Computed values

| formula | space group | method | result |
|---|---|---|---|
| hexagonal Mg$_5$InSn$_3$ | P6$_3$/mcm | r²SCAN | In 5s orbital occupancy per atom 1.6; centroid of the occupied In 5s PDOS (E$_F$ = 0) -5.02 eV; In 5p orbital occupancy per atom 2.3; centroid of the occupied In 5p PDOS (E$_F$ = 0) -3.69 eV; Sn 5s orbital occupancy per atom 1.8; centroid of the occupied Sn 5s PDOS (E$_F$ = 0) -7.31 eV |
| tetragonal La$_{12}$InSn$_3$ | P4/mmm | r²SCAN | In 5p orbital occupancy per atom 2.2; centroid of the occupied In 5p PDOS (E$_F$ = 0) -1.15 eV; Sn 5s orbital occupancy per atom 1.3; centroid of the occupied Sn 5s PDOS (E$_F$ = 0) -7.09 eV; Sn 5p orbital occupancy per atom 2.9; centroid of the occupied Sn 5p PDOS (E$_F$ = 0) -1.87 eV |
| monoclinic Ba$_6$PdAg$_2$N | P2$_1$/c | r²SCAN | Ba 5p orbital occupancy per atom 6.0; centroid of the occupied Ba 5p PDOS (E$_F$ = 0) -14.12 eV; Pd 4d orbital occupancy per atom 9.7; centroid of the occupied Pd 4d PDOS (E$_F$ = 0) -2.77 eV; Ag 4d orbital occupancy per atom 9.9; centroid of the occupied Ag 4d PDOS (E$_F$ = 0) -4.80 eV |
| LaTa2Al4 | I4/mmm | r²SCAN | La 5d orbital occupancy per atom 2.5; centroid of the occupied La 5d PDOS (E$_F$ = 0) -2.19 eV; La 4f orbital occupancy per atom 0.1; centroid of the occupied La 4f PDOS (E$_F$ = 0) -1.56 eV; Ta 5d orbital occupancy per atom 4.1; centroid of the occupied Ta 5d PDOS (E$_F$ = 0) -1.71 eV |
| ScWReO8 | P3m1 | r2SCAN+rVV10 | Sc 3d orbital occupancy per atom 1.1; centroid of the occupied Sc 3d PDOS (E$_{VBM}$ = 0) -2.94 eV; W 5d orbital occupancy per atom 3.1; centroid of the occupied W 5d PDOS (E$_{VBM}$ = 0) -3.28 eV; Re 5d orbital occupancy per atom 3.8; centroid of the occupied Re 5d PDOS (E$_{VBM}$ = 0) -4.93 eV |
| cubic Rh$_2$ZnGa | Fm$\bar{3}$m | r²SCAN | Rh 4d orbital occupancy per atom 8.5; centroid of the occupied Rh 4d PDOS (E$_F$ = 0) -2.39 eV; Zn 3d orbital occupancy per atom 10; centroid of the occupied Zn 3d PDOS (E$_F$ = 0) -7.12 eV; Ga 4s orbital occupancy per atom 1.2; centroid of the occupied Ga 4s PDOS (E$_F$ = 0) -7.38 eV |
| AgV3O8 | C2/m | r²SCAN | Ag 4d orbital occupancy per atom 9.8; centroid of the occupied Ag 4d PDOS (E$_{VBM}$ = 0) -1.65 eV; V 3d orbital occupancy per atom 2.9; centroid of the occupied V 3d PDOS (E$_{VBM}$ = 0) -4.49 eV; O 2p orbital occupancy per atom 4.8; centroid of the occupied O 2p PDOS (E$_{VBM}$ = 0) -3.54 eV |
| monoclinic C$_{20}$H$_{12}$N$_4$S$_2$Se$_2$ | P2$_1$/c | r2SCAN+rVV10 | C 2p orbital occupancy per atom 2.7; centroid of the occupied C 2p PDOS (E$_{VBM}$ = 0) -5.50 eV; H 1s orbital occupancy per atom 0.6; centroid of the occupied H 1s PDOS (E$_{VBM}$ = 0) -6.07 eV; N 2p orbital occupancy per atom 3.5; centroid of the occupied N 2p PDOS (E$_{VBM}$ = 0) -4.28 eV |
| Cs2KYCl6 | P21/c | r2SCAN+rVV10 | Cs 5p orbital occupancy per atom 6.0; centroid of the occupied Cs 5p PDOS (E$_{VBM}$ = 0) -5.70 eV; K 3p orbital occupancy per atom 6.0; centroid of the occupied K 3p PDOS (E$_{VBM}$ = 0) -10.70 eV; Y 4d orbital occupancy per atom 1.6; Cl 3p orbital occupancy per atom 5.6 |
| Ta2RhPd | I4/mmm | r²SCAN | Ta 5d orbital occupancy per atom 3.9; centroid of the occupied Ta 5d PDOS (E$_F$ = 0) -2.53 eV; Rh 4d orbital occupancy per atom 8.2; centroid of the occupied Rh 4d PDOS (E$_F$ = 0) -3.12 eV; Pd 4d orbital occupancy per atom 9.1; centroid of the occupied Pd 4d PDOS (E$_F$ = 0) -4.12 eV |
| orthorhombic Sr$_2$Fe$_2$F$_{10}$·H$_2$O | Cmce | r2SCAN+U | F 2p orbital occupancy per atom 5.7; centroid of the occupied F 2p PDOS (E$_{VBM}$ = 0) -2.08 eV |
| Li4CrSbPo2O12 | P1 | r²SCAN | Po 6p orbital occupancy per atom 1.6; centroid of the occupied Po 6p PDOS (E$_{VBM}$ = 0) -4.80 eV; O 2p orbital occupancy per atom 4.9; centroid of the occupied O 2p PDOS (E$_{VBM}$ = 0) -2.83 eV |
| trigonal CsBiMo$_2$O$_8$ | P$\bar{3}$ | r²SCAN | Cs 5p orbital occupancy per atom 6.0; centroid of the occupied Cs 5p PDOS (E$_{VBM}$ = 0) -5.94 eV; Bi 6s orbital occupancy per atom 1.8; centroid of the occupied Bi 6s PDOS (E$_{VBM}$ = 0) -7.27 eV; Bi 6p orbital occupancy per atom 1.1; centroid of the occupied Bi 6p PDOS (E$_{VBM}$ = 0) -4.14 eV |
| tetragonal LuBiO$_4$ | I4$_1$/a | r²SCAN | Lu 5d orbital occupancy per atom 1.1; centroid of the occupied Lu 5d PDOS (E$_{VBM}$ = 0) -2.57 eV; Lu 4f orbital occupancy per atom 14; centroid of the occupied Lu 4f PDOS (E$_{VBM}$ = 0) -1.49 eV; Bi 6s orbital occupancy per atom 1.0; centroid of the occupied Bi 6s PDOS (E$_{VBM}$ = 0) -8.48 eV |
| Y3PdAl3Sn2 | P-62m | r²SCAN | Sn 5s orbital occupancy per atom 1.2; centroid of the occupied Sn 5s PDOS (E$_F$ = 0) -8.19 eV; Sn 5p orbital occupancy per atom 3.0; centroid of the occupied Sn 5p PDOS (E$_F$ = 0) -2.96 eV |
| SrVO2(SeO3)F | Pbca | r²SCAN | V 3d orbital occupancy per atom 2.9; centroid of the occupied V 3d PDOS (E$_{VBM}$ = 0) -2.98 eV; Se 4p orbital occupancy per atom 2.1; centroid of the occupied Se 4p PDOS (E$_{VBM}$ = 0) -4.39 eV; O 2p orbital occupancy per atom 4.8; centroid of the occupied O 2p PDOS (E$_{VBM}$ = 0) -2.18 eV |
| orthorhombic CaRhPtAl$_5$ | Imm2 | r²SCAN | Rh 4d orbital occupancy per atom 8.6; centroid of the occupied Rh 4d PDOS (E$_F$ = 0) -3.03 eV; Pt 5d orbital occupancy per atom 9.1; centroid of the occupied Pt 5d PDOS (E$_F$ = 0) -4.38 eV; Al 3p orbital occupancy per atom 2.2; centroid of the occupied Al 3p PDOS (E$_F$ = 0) -3.52 eV |
| orthorhombic La$_2$Au$_3$Ga | Imm2 | r²SCAN | La 5d orbital occupancy per atom 2.1; centroid of the occupied La 5d PDOS (E$_F$ = 0) -2.58 eV; La 4f orbital occupancy per atom 0.2; centroid of the occupied La 4f PDOS (E$_F$ = 0) -2.07 eV; Au 5d orbital occupancy per atom 9.6; centroid of the occupied Au 5d PDOS (E$_F$ = 0) -4.96 eV |
| orthorhombic ScPtGaSi | Cmc2$_1$ | r²SCAN | Sc 3d orbital occupancy per atom 1.9; centroid of the occupied Sc 3d PDOS (E$_F$ = 0) -2.78 eV; Pt 5d orbital occupancy per atom 8.9; centroid of the occupied Pt 5d PDOS (E$_F$ = 0) -4.89 eV; Ga 4s orbital occupancy per atom 1.1; centroid of the occupied Ga 4s PDOS (E$_F$ = 0) -7.86 eV |
| tetragonal Zr$_2$Ru$_5$AlSi$_2$ | P4/mbm | r²SCAN | Si 3p orbital occupancy per atom 2.6; centroid of the occupied Si 3p PDOS (E$_F$ = 0) -4.48 eV |
| trigonal Pt$_2$BiTe | P$\bar{3}$m1 | r2SCAN+rVV10 | Te 5s orbital occupancy per atom 1.9; centroid of the occupied Te 5s PDOS (E$_F$ = 0) -11.64 eV; Te 5p orbital occupancy per atom 4.1; centroid of the occupied Te 5p PDOS (E$_F$ = 0) -3.36 eV |
| rhombohedral Tl$_3$RhO$_6$ | R$\bar{3}$ | r²SCAN | O 2p orbital occupancy per atom 4.9; centroid of the occupied O 2p PDOS (E$_F$ = 0) -3.48 eV |
| La6ZrO12 | R-3 | r²SCAN | O 2p orbital occupancy per atom 4.7; centroid of the occupied O 2p PDOS (E$_F$ = 0) -1.42 eV |
| orthorhombic Sc$_2$AgAl$_3$ | Fmmm | r²SCAN | Sc 3d orbital occupancy per atom 1.9; centroid of the occupied Sc 3d PDOS (E$_F$ = 0) -1.65 eV; Ag 4d orbital occupancy per atom 9.7; centroid of the occupied Ag 4d PDOS (E$_F$ = 0) -5.60 eV; Al 3p orbital occupancy per atom 2.5; centroid of the occupied Al 3p PDOS (E$_F$ = 0) -2.86 eV |